| Crystal | System | Method | Remark | ¹⁷O QCC (C_Q) [MHz] |
|---|---|---|---|---|
| a-InGaZnO4 cooled at a rate of 270 × 10¹² K/s | O atom (bonded to 3 In; 3.84 Å from the defect) at interstitial H (charge +1; as a hydroxyl; nearest metals Ga at 2.3 Å, In at 2.5 Å, Ga at 2.5 Å, Zn at 2.6 Å and Ga at 2.7 Å) | LAK on r²SCAN geometries | such values missed their lab check; a learned potential made the glass | 3.92 |